Calculated properties

YbAg2 in Imma / r2SCAN / bare intraband plasma frequency ħω_p: 4.16 eV / lowest of the three principal unscreened plasma energies: 3.86 eV / lowest plasmon excitation energy: 8.50 eV / plasmonic figure of merit −ε′/ε″ at 633 nm: 0.75 / solar absorptance at zero transmittance: 28 % / luminous transmittance of a 10 nm thick film: 30 %
BaAuSi in No. 187 / r2SCAN / bare intraband plasma frequency ħω_p: 4.45 eV / lowest of the three principal unscreened plasma energies: 1.35 eV / lowest plasmon excitation energy: 3.00 eV / interband transition threshold: 0.35 eV / width of the transparent region above the plasmon frequency: 0.00 eV / plasmonic figure of merit −ε′/ε″ at 633 nm: 0.46
Y₄Ni₄Bi₃Sb₅ in No. 115 / r2SCAN / bare intraband plasma frequency ħω_p: 4.16 eV / lowest of the three principal unscreened plasma energies: 2.50 eV / lowest plasmon excitation energy: 15.14 eV / solar absorptance at zero transmittance: 39 % / luminous transmittance of a 10 nm thick film: 30 % / hyperbolic window width: 0.00 eV
Ca2Mg3Ga in R-3m / r2SCAN / bare intraband plasma frequency ħω_p: 4.90 eV / lowest of the three principal unscreened plasma energies: 4.48 eV / lowest plasmon excitation energy: 10.89 eV / plasmonic figure of merit −ε′/ε″ at 633 nm: 1.2 / solar absorptance at zero transmittance: 26 % / luminous transmittance of a 10 nm thick film: 41 %